{"formula": "(110) tetragonal NbRu₂Fe surface", "sg": "P4/mmm, no. 123", "case": "slab thickness = 11.0 Å", "xc": "DFT (PBEsol)", "total magnetic moment per atom [μ_B/atom]": 0.96}